Calculated properties

Crystal  System  Method  Remark  Activation barrier (from the adsorbed state) [eV]  Transition-state energy (relative to the separated reactants) [eV]
(3 NH2 + 1 NH3) per 4 top Al atoms on AlN(0001)  reaction N-H* + RuO4 → N-RuO3(OH)*, 1.00 nm² cell  rev-vdW-DF2//r2SCAN+rVV10  r2SCAN+rVV10 missed its lab check on barriers; the polar slab has an unscreened field  2.09  1.70